Compound & Case & Functional & Remark & Result \\
\hline
dried amorphous SiO2, with strained, exposed Si and 1.4 free OH per nm² & reaction SiMe3(NMe2) → SiMe3* + NMe2* (opening one of the surface's Si-O bonds; SiMe3(NMe2) = (dimethylamino)trimethylsilane), 1.45 nm² cell & ωB97M-V//r2SCAN+rVV10 & not checked against measurements; one patch of a glass that a learned potential made; the slab has a lower form & energy change of reaction from isolated reactants to adsorbed products -3.63 eV \\
the reaction CH2C(O)CC(CH)O* → CH2C(O)CC(C)O* + H* on Mo(110) & - & rev-vdW-DF2 & not checked against measurements & reaction energy for separately adsorbed reactants and products -0.36 eV \\
clean Ru(0001) surface & reaction HfCp(NMe2)3 → Hf(C5H5)(NMe2)2* + NMe2* (HfCp(NMe2)3 = (cyclopentadienyl)tris(dimethylamido)hafnium) at a full inhibitor layer of trimethylamine (bound by NMe3 → C3H8N* + ½ H2; 3.2 per nm²), less one molecule per cell,, 1.57 nm² supercell & r2SCAN+rVV10 & not checked against measurements; the inhibitors move aside, over an unknown barrier & energy change of reaction from isolated reactants to adsorbed products 0.68 eV \\
W(110) with 8.0 F per nm² on its terrace & etch step *WF4 + *F → WF5(g) (the W is an adatom, and takes F from the terrace), 1.13 nm² cell & RPBE//r2SCAN+rVV10 & not checked against measurements & E$_{rxn}$ to the adsorbed product state 0.60 eV \\
amorphous SiCN:H dielectric whose H atomic fraction is 39% (represented by Si$_{36}$N$_{22}$C$_{28}$H$_{54}$) & reaction Si-CH3 + HBr → Si-Br + CH4 of one molecule with one Si-CH3 bond, attack on Si bonded to 1 N and 3 C, cleaving one 1.88 Å bond to C that carries 3 H and 1 Si, at 106°, 112° and 116° to that bond, site chosen for low TS energy & r2SCAN+rVV10 & this method missed its lab check on reaction energies; the glass is a bond-switching model & net reaction energy (zero at infinitely separated molecule and glass, byproduct evolved as free gas, exothermic negative) -1.12 eV \\
conversion of MoF$_2$* and H* into MoF* and HF* over the silicon-terminated (10$\bar{1}$1) facet of hexagonal MoSi$_2$ & - & optB88-vdW//rev-vdW-DF2 & this method puts whole depositions too far uphill & reaction energy for separately adsorbed reactants and products 0.98 eV \\
the reaction Rh(C2H4)2(acac)* → Rh(CH3C(O)CHC(CH2)O)(C2H4)2* + H* on Rh(111) precovered with 23.5 B per nm² & 1.57 nm² cell, acac: acetylacetonate & rev-vdW-DF2 & this method puts whole depositions too far uphill; an adsorbed state may be short-lived; the surface itself rearranges; the layer rearranges into a lower form than its reference; the layer has a lower arrangement that the search missed; the search may have missed a lower arrangement of the layer & reaction energy for separately adsorbed reactants and products -2.13 eV \\
pristine amorphous HfO$_2$ & reaction [C2H6N]* + HfCl4 → Cl* + [C2H6N]HfCl3* at a full inhibitor layer of (dimethylamino)trimethylsilane (bound by SiMe3(NMe2) → SiC3H9* + C2H6N*; 0.8 per nm²), 1.19 nm² supercell & r2SCAN+rVV10 & not checked against measurements; in the adsorbed product the ligand only bridges to the surface; one patch of a glass that a learned potential made; other bonds change too & energy change of reaction from isolated reactants to adsorbed products -3.66 eV \\